| compound | case | method | remark | Rh-C distance in the transition state (breaking bond) [Å] | magnitude of the transition state's imaginary frequency (rigid slab) [cm-1] | net Bader charge on the adsorbate in the transition state [e] | zero-point correction to the forward barrier [eV] |
|---|---|---|---|---|---|---|---|
| reaction Rh(EtCp)(cod)* → Rh(EtCp)* + cod* on Rh(211) precovered with 7.9 NH per nm² | 1.78 nm² cell, cod: 1,5-cyclooctadiene | rev-vdW-DF2 | DFT didn't follow the whole path | 2.15 | 151 | 0.07 | -0.04 |